* monoclinic NiP$_2$ (P2$_1$/c): DFT (LDA) (remark: doubtful: it includes the strain energy of another functional's geometry) E − E$_{pyrite}$ 132.7 meV atom⁻¹